{"compound": "CoMgAc2O6", "space_group": "Fm-3m", "method": "r²SCAN+U shifted to the HSE06 gap", "n_∞": 2.29, "electronic contribution to the dielectric constant": 5.25, "refractive index n (λ = 589 nm)": 2.43, "reciprocal dispersive power": 9.7, "photon energy at which the direct absorption coefficient reaches 1 μm⁻¹ [eV]": 2.85, "calculated blueshift of the absorption onset from the bandgap [eV]": 0.01}
{"compound": "YbAl2Cl8", "space_group": "I41/acd", "method": "r²SCAN shifted to the HSE06 gap + spin-orbit coupling", "n_∞": 1.61, "electronic contribution to the dielectric constant": 2.60, "refractive index n (λ = 589 nm)": 1.63, "Δn (long-wavelength limit)": 0.006, "birefringence at 589 nm": 0.007, "reciprocal dispersive power": 45}
{"compound": "CsNa2HgF6", "space_group": "C2/m", "method": "r²SCAN shifted to the HSE06 gap", "n_∞": 1.67, "electronic contribution to the dielectric constant": 2.78, "refractive index n (λ = 589 nm)": 1.81, "Δn (long-wavelength limit)": 0.268, "birefringence at 589 nm": 0.423, "photon energy at which the direct absorption coefficient reaches 1 μm⁻¹ [eV]": 1.75}
{"compound": "Sc2O2Se", "space_group": "P63/mmc", "method": "r²SCAN shifted to the HSE06 gap", "n_∞": 2.49, "electronic contribution to the dielectric constant": 6.21, "refractive index n (λ = 589 nm)": 2.64, "Δn (long-wavelength limit)": 0.089, "birefringence at 589 nm": 0.085, "photon energy at which the direct absorption coefficient reaches 1 μm⁻¹ [eV]": 2.96}
{"compound": "DyNa2SbTe4", "space_group": "P2/m", "method": "r²SCAN+rVV10 shifted to the HSE06 gap", "n_∞": 3.23, "electronic contribution to the dielectric constant": 10.4, "refractive index n (λ = 589 nm)": 4.60, "Δn (long-wavelength limit)": 0.386, "birefringence at 589 nm": 1.433, "photon energy at which the direct absorption coefficient reaches 1 μm⁻¹ [eV]": 1.88}
{"compound": "Ac2NdNa3Te6", "space_group": "C2/m", "method": "r²SCAN+rVV10 shifted to the HSE06 gap", "n_∞": 2.53, "electronic contribution to the dielectric constant": 6.41, "refractive index n (λ = 589 nm)": 2.83, "Δn (long-wavelength limit)": 0.117, "birefringence at 589 nm": 0.184, "photon energy at which the direct absorption coefficient reaches 1 μm⁻¹ [eV]": 2.76}
{"compound": "MoMgCa2O6", "space_group": "P21/c", "method": "r²SCAN shifted to the HSE06 gap", "n_∞": 2.17, "electronic contribution to the dielectric constant": 4.72, "refractive index n (λ = 589 nm)": 2.27, "Δn (long-wavelength limit)": 0.024, "birefringence at 589 nm": 0.029, "reciprocal dispersive power": 16}
{"compound": "PdBaKH3", "space_group": "P63/mmc", "method": "r²SCAN shifted to the HSE06 gap", "n_∞": 2.25, "electronic contribution to the dielectric constant": 5.07, "refractive index n (λ = 589 nm)": 2.47, "Δn (long-wavelength limit)": 0.201, "birefringence at 589 nm": 0.264, "photon energy at which the direct absorption coefficient reaches 1 μm⁻¹ [eV]": 2.84}